Task: estimate the HSE06 result for a vacancy of As in cubic BAs (space group F-43m) (net spin 0 μB at charge +1 and 1 μB at charge 0) (remark: the same atoms are lower as another defect).
Answer: mass-weighted displacement ΔQ between the charge states (+1/0) 0.83 amu^½ Å and largest displacement of an atom between the charge states (+1/0) 0.05 Å

Q: What does HISS give for the (P(Si)–B(Si)) defect complex in α-quartz SiO₂ (space group P3₂21, trigonal) (total magnetic moment 1 μB for q = -1 and 0 μB for q = -2, metastable configuration at q = -1) (remark: one charge is never the lowest (negative U); the pair isn't bound at some charges)?
A: The mass-weighted displacement ΔQ between the charge states (-1/-2) is 7.96 amu^½ Å and the largest displacement of an atom between the charge states (-1/-2) is 1.35 Å.

Q: What does HISS give for the point defect Cl(O) in monoclinic ZrO₂ (space group P2₁/c, monoclinic) (O site surrounded by 3 Zr atoms averaging 2.09 Å away, m_tot(q = +3) = 0 μB, m_tot(q = +2) = 1 μB, q = +2 not in its ground-state configuration) (remark: it has rearranged away from the named sites; the same atoms are lower as another defect; one charge is never the lowest (negative U))?
A: The mass-weighted displacement ΔQ between the charge states (+3/+2) is 5.71 amu^½ Å and the largest displacement of an atom between the charge states (+3/+2) is 0.78 Å.

Q: What does HSE06 give for N on O's site near the interface of amorphous SiO2 on amorphous InGaZnO4 (5.5 Å into the amorphous SiO2 from interface 1, at a site bonded to 2 Si) (remark: one site in one model; not converged with the cell's size; this method missed its lab check; includes rebonding)?
A: The mass-weighted displacement ΔQ between the charge states (+2/0) is 13.0 amu^½ Å.

Q: What does HISS give for the (Ta(Hf)–Sn(Hf)) defect complex in baddeleyite-type HfO₂ (total magnetic moment 0 μB for q = +1 and 1 μB for q = 0, metastable configuration at q = 0) (remark: one charge is never the lowest (negative U))?
A: The mass-weighted displacement ΔQ between the charge states (+1/0) is 1.74 amu^½ Å and the largest displacement of an atom between the charge states (+1/0) is 0.17 Å.

Q: What does r²SCAN give for the point defect Mg(B) in BN (space group F4̄3m, cubic) (net magnetization 2 μB (q = +1), 1 μB (q = 0)) (remark: one charge would lose its carrier to a band; depends on the cell's size)?
A: The mass-weighted displacement ΔQ between the charge states (+1/0) is 0.23 amu^½ Å and the largest displacement of an atom between the charge states (+1/0) is 0.02 Å.

Q: What does r²SCAN give for Sc on Mg's site in MgO (space group Fm-3m) (net spin 0 μB at charge +1 and 1 μB at charge 0)?
A: The mass-weighted displacement ΔQ between the charge states (+1/0) is 1.13 amu^½ Å and the largest displacement of an atom between the charge states (+1/0) is 0.11 Å.

Q: What does HSE06 give for the point defect Au(Al) in α-Al₂O₃ (space group R3̄c, rhombohedral) (net magnetization 1 μB (q = +1), 2 μB (q = 0))?
A: The mass-weighted displacement ΔQ between the charge states (+1/0) is 1.83 amu^½ Å and the largest displacement of an atom between the charge states (+1/0) is 0.13 Å.